SnRu3Ti2 (space group P4/mmm) was studied in r2SCAN, where its electrons per atom (filled shells, Sn 5p) equals 2.6 and its band centre from the Fermi level (filled shells, Sn 5p) equals -5.00 eV. V2GaBiS6 (space group P21/m) was studied in r²SCAN+rVV10, where its electron density of states mass equals 7.4 m_e, its effective density of conduction states at 300 K equals 5.1e+20 per cm³, its distance to the next conduction band of its spin equals 0.00 eV, its hole mass equals 1.9 m_e, its hole density of states mass equals 1.9 m_e and its effective density of valence states at 300 K equals 6.6e+19 per cm³.